Calculated properties

When LiAlP2Se6 (C2) is calculated with r²SCAN + SOC, the valence spin splitting is 75 meV, the valence spin splitting coefficient α is 0.43 eV Å and the conduction spin splitting is 77 meV.